Computed values

We ran r²SCAN+rVV10 on the (121) surface of YRhO3 in Pnma and found that its ionization potential is 5.14 eV.
When the YSbSe3(001) surface in P21/m is calculated with DFT-r2SCAN, the ionization potential is 5.87 eV.
We ran DFT-r2SCAN on the (100) surface of PtAs2 in Pa-3 and found that its ionization potential is 5.26 eV.
When the (101) surface of inverse spinel Zn2SnO4 in Imma is calculated with r²SCAN+rVV10, the ionization potential is 5.14 eV. Experimentally, Zn2SnO4 (Fd-3m) has an ionisation energy of 7.94 eV.
We ran DFT-r2SCAN on the (100) surface of lanthanum tantalate (LaTaO4) in P4/nbm and found that its ionization potential is 7.13 eV.
We ran DFT-r2SCAN on the NbSmNaKO5(001) surface in P4/nmm (remark: 4f levels left out) and found that its ionization potential is 4.20 eV.
When the (111) surface of Cs2TiS3 in Cmcm is calculated with r²SCAN+rVV10, the ionization potential is 4.59 eV.
When the GaAsSe(001) surface in Pnma is calculated with r²SCAN+rVV10, the ionization potential is 5.46 eV.